Formula & Space group & System & Functional & Remark & Result \\
\hline
AgTlSnClF5 & P1, No. 1 & - & r2SCAN & - & ρ 5.148 g/cc; average distance from each atom to its closest neighbor 2.165 Å; a-axis lattice constant 5.743 Å; lattice constant b 5.799 Å; unit-cell parameter c 6.088 Å; avg. NN distance (F) 1.979 Å \\
Sr4Te3 & R-3m, No. 166 & under 2 GPa pressure & r2SCAN & - & volume per atom 38.9 Å3/atom \\
La3O2S & P-3m1, No. 164 & in the La3N2S lattice & PBEsol & - & electron-phonon resistivity at 300 K 29.9 μΩ·cm \\
Mg2Cd4TeSSe4 & C2/m, No. 12 & - & r2SCAN & doubtful: the cell and its end members may not have kept one structure & ΔH_mix relative to MgCd2SSe2 (Immm) and MgCd2TeSe2 (Immm) 2.988 meV per atom \\
Ba2Cu3AgO4 & C2/m, No. 12 & - & DD-RSH-CAM+SOC & - & computed VBM–CBM gap 3.66 eV \\
Nb4SnC2P & P-6m2, No. 187 & - & r2SCAN & - & volume per atom 14.8 Å3/atom \\
Al2Se5 & C2/m, No. 12 & -2% uniaxial deformation along [010] & HSE06+D3(BJ) & - & volume per atom 23.0 Å3/atom \\
TlCdRhCl6 & P312, No. 149 & - & PBEsol & - & lowest optical phonon frequency at Γ (imaginary shown as negative) 28.55 cm^-1 \\
Mg3ZnSe2Te2 & R3m, No. 160 & - & r2SCAN & - & E_f -1.12 eV per atom \\
Ga4Al2P3As3 & P-4m2 & - & PBEsol+D3(BJ) & doubtful: it includes the strain energy of another functional's geometry & E_f -0.35 eV per atom \\
CuSc2CrO6 & C2/m, No. 12 & - & PBEsol & doubtful & incompressibility 127 GPa \\
Ta5Mo & P-3m1, No. 164 & - & r2SCAN & - & a-axis lattice constant 4.634 Å; unit-cell parameter c 5.674 Å; ρ 15.75 g/cc; average distance from each atom to its closest neighbor 2.817 Å \\